First-principles data

When Ti3NbGe5Si3 [P2] is calculated with optB86b-vdW, the electronic density of states near the Fermi level (within about 0.4 eV) is 0.324 states/eV per atom.

When Al3 Au1 La3 Si2 [P31m] is calculated with MS2, the electronic density of states near the Fermi level (within about 0.4 eV) is 0.437 states/eV per atom.

When In substituting for Pd (site 1 of 3) in Ca2Pd4ZnGe3 [P-4m2] (1 in 16) is calculated with r2SCAN+SOC, the electronic density of states near the Fermi level (within about 0.4 eV) is 0.452 states/eV per atom.

When In1 Pd3 [Pm-3m] is calculated with SCAN, the electronic density of states near the Fermi level (within about 0.4 eV) is 0.721 states/eV per atom.

When Au5 Sb3 [Pmm2] is calculated with PBEsol (remark: doubtful), the electronic density of states near the Fermi level (within about 0.4 eV) is 0.347 states/eV per atom.

When W substituting for Nb (site 1 of 2) in NbSe2 [P63/mmc] (25% W) is calculated with LDA, the electronic density of states near the Fermi level (within about 0.4 eV) is 0.538 states/eV per atom.

When Ba3 Cu3 Si2 [R-3m] is calculated with TASK, the electronic density of states near the Fermi level (within about 0.4 eV) is 0.351 states/eV per atom.

We ran LDA on Ag2 Ge3 Hg1 Yb3 [Amm2] and found that its electronic density of states near the Fermi level (within about 0.4 eV) is 0.455 states/eV per atom.

We ran HSE03 on Pd13 Sn2 [P-1] and found that its electronic density of states near the Fermi level (within about 0.4 eV) is 0.718 states/eV per atom.

When a Sn_Co center in Co2 Ta1 [Fd-3m] (1 in 16) is calculated with HSE06, the electronic density of states near the Fermi level (within about 0.4 eV) is 0.491 states/eV per atom, the spin polarization near the Fermi level is 25.99 %, the net μ_spin per cell is 32.42 μB and the largest local magnetic moment (spin contribution) is 2.219 μB.

We ran LDA on a V_Ca (q = 0) center in ordered Ba0.5Ca0.5CuSi [P-3m1] (24-atom cell) (remark: doubtful: the average over energy may be far from the value at the Fermi level itself, and can even change the other way) and found that its electronic density of states near the Fermi level (within about 0.4 eV) is 0.658 states/eV per atom.

We ran BEEF-vdW on a Ca_Mg (q = 0) center in Ca1 Mg2 Zn9 [C2/m] (36-atom cell) and found that its electronic density of states near the Fermi level (within about 0.4 eV) is 0.301 states/eV per atom.

We ran r2SCAN+SOC on a P_N center (site 2 of 7) in Hf1 N7 Ti1 Zr5 [Cm] (1 in 21) and found that its electronic density of states near the Fermi level (within about 0.4 eV) is 0.343 states/eV per atom.

We ran WC on Ca2ScCuO6 [Fm-3m] and found that its electronic density of states near the Fermi level (within about 0.4 eV) is 0.441 states/eV per atom.

When a Ge_In center (site 2 of 3) in Ag1 Ca2 In8 [P4/mmm] (1 in 32) is calculated with HSEsol, the electronic density of states near the Fermi level (within about 0.4 eV) is 0.358 states/eV per atom.

When a Hg_Zn center in Ti3 W1 Zn2 [P4/mmm] (1 in 8) is calculated with HSE06, the electronic density of states near the Fermi level (within about 0.4 eV) is 0.579 states/eV per atom.

When a neutral O vacancy (site 4 of 5) in Sr2LaMn2O7 [I4mm] (48-atom cell) is calculated with PBEsol, the electronic density of states near the Fermi level (within about 0.4 eV) is 0.194 states/eV per atom, the spin polarization near the Fermi level is 8.99 %, the net μ_spin per cell is 29.32 μB and the largest local magnetic moment (spin contribution) is 3.103 μB.

We ran HSE06 on a Si_B center in B2 In1 O6 Sr1 [R-3] (1 in 8) and found that its electronic density of states near the Fermi level (within about 0.4 eV) is 0.333 states/eV per atom.

When a Hf_Sc center (3-fold site) in C2 Sb1 Sc3 [P63/mmc] (1 in 18) is calculated with HSE06 (remark: doubtful: the cells may differ in a second way, such as a distortion that only some of them made, so their differences needn't come from the stated change), the electronic density of states near the Fermi level (within about 0.4 eV) is 0.223 states/eV per atom.

We ran PBEsol on an Ir_Pt center (next to 8 Pt and 4 Zn) in Pd2 Pt5 Zn1 [I4/mmm] (1 in 25) and found that its electronic density of states near the Fermi level (within about 0.4 eV) is 0.945 states/eV per atom.

We ran HSE03 on a Mg_La (q = 0) center in La1 Mg1 Rh4 [F-43m] (24-atom cell) and found that its electronic density of states near the Fermi level (within about 0.4 eV) is 0.634 states/eV per atom.

When Cd substituting for Pd (next to 4 Hf and 8 Pd) in ScHfPd6 [P4/mmm] (1 in 24) is calculated with HSE06 (remark: doubtful: the average over energy may be far from the value at the Fermi level itself, and can even change the other way), the electronic density of states near the Fermi level (within about 0.4 eV) is 0.126 states/eV per atom.

We ran PBEsol on Hf2 N6 Sc3 Zr1 [C2/m] and found that its electronic density of states near the Fermi level (within about 0.4 eV) is 0.224 states/eV per atom.

When a Ni_Ir center in Ir1 Mg4 Pt1 Sn2 [P-6m2] (1 in 4) is calculated with LDA, the electronic density of states near the Fermi level (within about 0.4 eV) is 0.230 states/eV per atom.